Simulation summary

We ran DFT-HSE06 on CoGaB2O6 (R-3, No. 148) (spins alternating (0001) planes) and found that its calculated electronic band gap is 4.27 eV.
We ran evGW0@r2SCAN on CS2 (Cmce) (at 4 GPa) and found that its calculated electronic band gap is 4.18 eV.